DFT results

| Compound | Symmetry | Method | V/N [Å^3/atom] |
|---|---|---|---|
| tetragonal K2PaTaO6 | P4mm | r²SCAN | 14.8 |
| LaPt$_{2}$Cu | R-3m, no. 166 | r²SCAN | 20.2 |
| Sc$_{2}$HfAuN | P4/mmm, no. 123 | r²SCAN | 16.7 |
| VPtGa | P2$_{1}$/m, no. 11 | r²SCAN | 14.6 |
| MgPdAs | F-43m, no. 216 | r²SCAN | 18.3 |
| Co$_{2}$FeGeO$_{6}$ | R3, no. 146 | r2SCAN+U | 9.6 |
| Y$_{2}$CoIrB$_{2}$N$_{2}$ | P-4m2, no. 115 | r²SCAN | 12.0 |
| K$_{2}$DyPuO$_{6}$ | Fm-3m, no. 225 | r²SCAN | 15.3 |
| LiPaI$_{4}$ | C2/m, no. 12 | r2SCAN+rVV10 | 37.3 |
| Ti$_{2}$Pt$_{3}$Cu$_{3}$ | R32, no. 155 | r²SCAN | 14.3 |
| CuIn$_{2}$F$_{8}$ | C2/m, no. 12 | r²SCAN | 12.6 |
| GeAsTe3 | P-31m | r2SCAN+rVV10 | 30.5 |
| RbMnCrF$_{6}$ | P312, no. 149 | r2SCAN+U | 17.1 |
| Sr2Pd4GeBi3 | P-4m2 | r²SCAN | 24.2 |
| FePd5Cu2 | Fmm2 | r²SCAN | 13.9 |
| Bi$_{2}$ZnCrO$_{6}$ | Cm, no. 8 | r2SCAN+U | 12.8 |
| W$_{5}$Mo | C2/m, no. 12 | r²SCAN | 15.9 |
| Cs$_{3}$Y$_{3}$NpSe$_{8}$ | R-3m, no. 166 | r2SCAN+rVV10 | 33.9 |
| K$_{2}$NaHoCl$_{6}$ | P2$_{1}$/c, no. 14 | r2SCAN+rVV10 | 27.2 |
| Nb$_{2}$V$_{3}$Fe | R-3m, no. 166 | r²SCAN | 14.6 |
| LaPtGa$_{3}$ | I-4m2, no. 119 | r²SCAN | 19.6 |
| Tb3SbO7 | Cmcm | r²SCAN | 13.4 |
| Mg4PdSb | C2/c | r²SCAN | 22.4 |
| BaMg$_{2}$In$_{2}$ | I4/mmm, no. 139 | r²SCAN | 29.9 |
| TiMnCo$_{4}$ | F-43m, no. 216 | r²SCAN | 12.2 |
| SrY12Co6 | Im-3 | r²SCAN | 26.0 |
| Pr$_{3}$BiO$_{6}$ | R-3, no. 148 | r²SCAN | 17.7 |
| LiNi$_{3}$Si | Cmcm, no. 63 | r²SCAN | 10.3 |
| Na$_{2}$PuAgSb$_{2}$ | Pmc2$_{1}$, no. 26 | r2SCAN+rVV10 | 26.2 |
| CsBaAu$_{3}$H$_{6}$ | R3, no. 146 | r²SCAN | 23.0 |
| Rb$_{2}$BeBr$_{4}$ | P2$_{1}$/m, no. 11 | r2SCAN+rVV10 | 31.8 |
| Ti$_{3}$ZnAl | Cmcm, no. 63 | r²SCAN | 16.1 |